formula, symmetry, case, theory, frequency below which heat is carried (50%) [cm-1], frequency below which heat is carried (90%) [cm-1]
trigonal Ca3SeS2, P-3m1, at 300 K, r2SCAN, 95, 179